Computed values

harmonic transition-state theory on rev-vdW-DF2 run on reaction Ni(cyclo[CCHCHCHCH])(NO)* → Ni(NO)* + cyclo[CCHCHCHCH]* on Ni-terminated δ-Ni2Si(100) (axes b < a < c) (remark: this method missed its lab check on barriers; an adsorbate's ring lies on the surface, and has nearly left its metal) finished: log10 k_fwd (s⁻¹) at 200 °C = 6.7, log10 k_fwd (s⁻¹) at 300 °C = 7.8, log10 k_fwd (s⁻¹) at 400 °C = 8.6
r²SCAN run on amorphous In-Ga oxide (In:Ga = 1:2), O atom (bonded to 1 In and 2 Ga; 3.05 Å from the defect) at an O vacancy (charge 0; the missing O was bonded to 1 In and 2 Ga; nearest metals In at 1.6 Å, Ga at 1.7 Å, Ga at 2.4 Å, Ga at 3.2 Å and Ga at 3.7 Å) (remark: not checked against measurements; a learned potential made the glass; with the core hole its sign may differ) finished: initial-state contribution to the O 1s binding energy shift from the average over O atoms in the defect-free film = 0.25 eV, initial-state chemical shift of the O 1s XPS binding energy from the same atom's defect-free value = 0.40 eV
TASK run on N vacancy near the Si3N4/polar-GaN interfaces, 2.2 Å from the N-face GaN (000-1) interface (interface 2) into the amorphous Si3N4, bonded to 3 Si (remark: one site in one model; a nearby site is lower; a lower state of another sort isn't counted; its rebonding leaves an atom further out short of a bond; not converged with the cell's size; the same calculation in HSE06 missed its lab check) finished: thermodynamic charge transition level ε(+3/+1) referenced to the GaN valence band maximum = 1.10 eV
rev-vdW-DF2 run on CH3 adsorbed on Si-terminated CoSi2(111) precovered with 0.7 iPr-dad per nm², 1.49 nm² cell, iPr-dad: 1,4-diisopropyl-1,4-diazabutadiene finished: shortest C–Si bond length between adsorbate and surface = 1.91 angstrom, internal C-H bond length of the adsorbate = 1.10 angstrom
HSE06 on r2SCAN geometries run on amorphous mixed oxide of indium, gallium and zinc in the atomic proportions 2:3:1, O atom (neighbours Ga at 1.96 Å (which has 4 O), In at 2.22 Å (5 O), In at 2.27 Å (5 O), In at 2.30 Å (6 O); 2.42 Å from the defect) at an O vacancy (charge +2; the missing O was bonded to 4 In; nearest metals In at 2.2 Å, In at 2.4 Å, In at 2.6 Å, Ga at 2.7 Å and In at 2.8 Å) (remark: such values missed their lab check; a learned potential made the glass) finished: NQCC C_Q for ¹⁷O = 3.13 MHz, asymmetry parameter η of the electric field gradient tensor = 0.59
HSE06 ΔSCF run on Al2SiO5/GaN(0001) interface, Ga atom (bonded to 4 N at 1.93 to 1.99 Å; 3.4 Å from the defect's centre; 4.2 Å into the GaN from the interface at the N face (000-1) of GaN) at interstitial H (charge +1; 5.4 Å into the GaN from the interface at the N face (000-1) of GaN) in a stack (remark: atoms' shifts narrowly missed their lab check; one small model of the interface) finished: Ga 2p core-level shift (CLS) from the mean binding energy inside the GaN in the absence of the defect = 0.50 eV
HSE run on a Si dangling bond (backed by two O and one Si) near the interface of SiO2 on Si(110), 1.4 Å into the amorphous SiO2 from interface 1, total charge 0, reaction: Si-Cl + H2O → Si-OH + HCl (remark: one path at one site in one model; not checked against measurements) finished: reaction energy = 0.00 eV
r²SCAN run on wurtzite AlN (P63mc), Ag on Al's site, charge +1, 3 unpaired electrons finished: off-center displacement of Ag = 0.02 angstrom
LAK on r2SCAN geometries run on amorphous In-Ga-Zn oxide (In:Ga:Zn = 2:1:2), O atom (of a hydroxyl; neighbours Zn at 2.00 Å (which has 4 O), Zn at 2.05 Å (4 O), Zn at 2.06 Å (4 O); H at 0.980 Å; 0.98 Å from the defect) at interstitial H (charge -1; as a hydroxyl; nearest metals Zn at 2.3 Å, Zn at 2.4 Å, In at 2.4 Å, Zn at 2.5 Å and Ga at 3.3 Å) (remark: such values missed their lab check; a learned potential made the glass; it may ionize in a larger cell; metals trap two of the electrons, and in HSE06 such forms are almost never as stable as charge +1) finished: NQCC C_Q for ¹⁷O = -5.58 MHz, asymmetry parameter η of the electric field gradient tensor = 0.24
r²SCAN run on amorphous In-Ga mixed oxide with a molar In-to-Ga ratio of 1:1, O atom (bonded to 1 In and 2 Ga; 1.79 Å from the defect) at an O vacancy holding one H (charge +1; as H on metal; the missing O was bonded to 1 In and 2 Ga; nearest metals Ga at 1.6 Å, In at 2.1 Å, Ga at 2.1 Å, In at 3.5 Å and Ga at 3.7 Å) (remark: such values missed their lab check; a learned potential made the glass) finished: NQCC C_Q for ¹⁷O = 5.75 MHz, asymmetry parameter η of the electric field gradient tensor = 0.20
optB88-vdW//rev-vdW-DF2 run on the reaction RhCl(CO)2* + Si* → Rh(CO)2* + SiCl* on Si-terminated MnP-type RhSi(011) (axes b < a < c) precovered with 12.6 Si per nm², 1.58 nm² cell (remark: the same calculation in rev-vdW-DF2 missed its lab check on clean surfaces' barriers; the surface itself rearranges; an adsorbed state may be short-lived; it may split as it lands; the search may have missed a lower arrangement of the layer) finished: activation barrier from reactants adsorbed at infinite separation = 0.42 eV
DD-PBE0 on HSE06 geometries run on sapphire (aluminium oxide), substitutional N on the O site paired with substitutional Si on the Al site, charge +1, spin 1/2, about C1 symmetry, nucleus: N with 1 Si at 1.80 Å and 3 Al at 1.93 to 2.16 Å, part of the defect and with the most spin finished: ¹⁴N isotropic hyperfine coupling constant = 24.1 MHz, axial part b of the ¹⁴N hyperfine interaction (A∥ = a_iso + 2b) = 39.3 MHz, quadrupolar coupling constant C_Q for nitrogen-14 = 5.75 MHz, spin density integrated over the atom's Voronoi cell = 0.831 electrons